With MACE-MPA-0 (machine-learned potential), we obtain for tetragonal ordered LaCd0.5Zn0.5PO [P-4m2] a bulk modulus of 74 GPa.

Calculations on monoclinic MoPt2S4Te2 [C2/m] with PET-OMat-S (machine-learned potential) yield a bulk modulus of 24 GPa.

Calculations on KTlI2 [R-3m] with HSE06 yield a bulk modulus of 12 GPa.

Calculations on rhombohedral SrLa2TiO6 [R-3] with HSE06 yield a bulk modulus of 109 GPa.

With PET-OMat-S (machine-learned potential), we obtain for monoclinic Pd3Pt3Ge8 [Pm] (75% unlike-species pairs, Pm ordering) a bulk modulus of 112 GPa.

With PBEsol, we obtain for hexagonal indium(III) arsenide [P63mc] (lattice parameters set to InSb values) a bulk modulus of 17 GPa. Measurements on unstrained InAs (phase not stated) find a bulk modulus of 57.9 GPa (293 K, from single-crystal elastic constants).

Calculations on tetragonal Mg3LaSc2 [P4/mmm] with SevenNet-l3i5 (machine-learned potential) (remark: doubtful: it relaxed to a cell whose proportions differ from the given one's by over 8%) yield a bulk modulus of 45 GPa.

With SevenNet-0 (machine-learned potential), we obtain for orthorhombic La3Pd4Hg4 [Immm] a bulk modulus of 77 GPa.

Calculations on hexagonal HfSiC2 [P63mc] with PET-OMat-S (machine-learned potential) yield a bulk modulus of 160 GPa.

With rVV10, we obtain for orthorhombic C13H6F4O4S [P212121] a bulk modulus of 15 GPa.

With SevenNet-l3i5 (machine-learned potential), we obtain for tetragonal Lu4Pd5In [P4/mmm] a bulk modulus of 102 GPa.

Calculations on trigonal In2Al4As5P [P3m1] (lattice parameters set to Ga2Al4As5P values) with SevenNet-l3i5 (machine-learned potential) yield a bulk modulus of 82 GPa.

With PBEsol, we obtain for orthorhombic Sc2Ni3 [Cmce] a bulk modulus of 132 GPa.

With SevenNet-0 (machine-learned potential), we obtain for Lu4CSe3 [Cmmm] a bulk modulus of 86 GPa.

Calculations on triclinic Cu2C3S3 [P-1] with PET-OMAD-S (machine-learned potential) yield a bulk modulus of 44 GPa.

Calculations on tetragonal Rb2SiH5F [I4mm] with PET-MAD-S 1.6 (machine-learned potential) yield a bulk modulus of 18 GPa.